Simulation summary

Crystal	Space group	Case	measured	Theory	Remark	Formation energy from the elements [eV/atom]
AlGaNP	P3m1	-	-	GGA-PBEsol	-	-0.4
Al$_5$IrNi$_2$Pt$_2$	Cm	-	-	MACE-MPA-0 (machine-learned potential)	-	-0.8
Sb$_2$SeTe$_2$	R$\bar{3}$m	-	-	SevenNet-0+D3(BJ) (machine-learned potential)	-	-0.2
ordered In$_{0.75}$Ga$_{0.25}$Se	Cm	two-dimensional crystal, 1-layer	-	PBE+D3(BJ)	-	-0.4
AlBiLaO$_6$Sc	R3	-	-	r2SCAN meta-GGA	doubtful: it includes the strain energy of another functional's geometry	-3.1
Ge$_2$O$_{12}$SiSn$_3$	P2	-	-	GGA-PBE	-	-1.7
Sc9B3InSn2	P-3m1	-	-	PW91	-	-0.6
RuCoAl2	P4/mmm	-	-	DFT-LDA	doubtful: it includes the strain energy of another functional's geometry	-0.6
NiSi$_3$Y	Cmmm	-	-	PET-OMat-S (machine-learned potential)	-	-0.7
Ga$_2$Li$_2$Se$_3$Te	Fmm2	-	-	PET-OMat-S (machine-learned potential)	-	-0.8
AlGa$_2$InO$_6$	Cm	-	-	MACE-MPA-0 (machine-learned potential)	-	-2.1
Hf$_3$Pb$_4$S$_{12}$Zr	Pm	-	-	DFT-LDA	-	-1.3
ordered In$_{0.5}$Al$_{0.5}$Sb	R3m	-	-	GGA-PBEsol	-	-0.1
Pb8SeS3Te4	I4/mmm	-	-	DFT-LDA	doubtful: it includes the strain energy of another functional's geometry	-0.4
CTaTi	Imma	-	-	GGA-PBE	doubtful: it includes the strain energy of another functional's geometry	-0.6
CdNi$_2$O$_4$	I4$_1$/amd	-	-	MS2	doubtful: it includes the strain energy of another functional's geometry	-1.1
TiSn3S8	R-3m	-	-	PET-OMat-S (machine-learned potential)	-	-0.6
A-type yttrium oxide	-	-	Y2O3 (Ia-3): formation enthalpy -1908.5 kJ/mol	RPBE	-	-3.4
ordered Mg$_{0.5}$Zn$_{0.5}$O	Pmc2$_1$	-	-	DFT-LDA	doubtful: it includes the strain energy of another functional's geometry	-2.2
BeGeAs2	P3m1	-	-	GGA-PBE	doubtful: it includes the strain energy of another functional's geometry	-0.1
H$_4$Na$_2$Pt	I4/mmm	-	-	SevenNet-0 (machine-learned potential)	-	-0.4
AlInN$_3$Y	Cm	-	-	SevenNet-0 (machine-learned potential)	-	-0.9
ordered ThAs$_{0.75}$P$_{0.25}$	Im$\bar{3}$m	-	-	GGA-PBEsol	-	-1.2
ordered Sn$_{0.25}$Si$_{0.25}$Ge$_{0.5}$	C2/m	-	-	DFT-LDA	doubtful: it includes the strain energy of another functional's geometry	0.1